Calculations on gaseous CF2=CFCH=CH2 (name: 1,1,2-trifluoro-1,3-butadiene) with PBE0-D3(BJ)//ωB97X-D3(BJ) yield a vertical ionization energy of 9.06 eV and an adiabatic ionization energy of 8.65 eV. With r²SCAN+rVV10, we obtain for tetragonal (P42/nmc) Hf0.5Zr0.5O2 with Sr on 3.12% of the cation sites and compensating vacancies on 1.56% of the O sites (clamped to the polar phase's (111) plane at +2% biaxial strain, in its own lowest orientation, one quasi-random Zr16Hf15SrO63 cell) (remark: the tetragonal cell is distorted, and is tetragonal only on average) an effective coordination number of Sr of 7.5, a mean bond length of Sr of 2.498 Å, an effective coordination number of Hf of 6.4, a mean bond length of Hf of 2.131 Å, an effective coordination number of Zr of 6.4 and a mean bond length of Zr of 2.145 Å. Calculations on a shorted capacitor of tetragonal (P4mm) KNbO3 (001) between Al(001) electrodes (17 cation planes thick, ending in KO, fcc Al strained to fit the film, abrupt single-domain model) with LDA on r²SCAN+rVV10 geometries (remark: the same calculation in r2SCAN+rVV10 missed its lab check; an electrode reconstructed; sensitive to the k-mesh; carriers spilled into the film in r2SCAN+rVV10, so barriers and fields reflect a pinned band edge, not the interface; includes any change in the interface's bonding) yield a change in the electron barrier on polarization switching (pointing away from the electrode minus toward it) of 0.22 eV. Calculations on the attack of aqueous OH⁻ on SiGe beneath its native oxide (modeled by the Si(OSiH3)2(GeH3)-GeH3 cluster) with rupture of the Si–Ge bond (associative pathway, 3 additional explicit waters, etchant concentration 1 mol/L) with ωB97M-V/C-PCM//B3LYP-D4 (remark: this method missed its lab check; the change with temperature is unreliable; ωB97M-V's barriers for Ge and SiGe are far above those from measured etch rates) yield a log10 of the Eyring rate per bond in s⁻¹ (80 °C, 1 mol/L of etchant) of 4.2.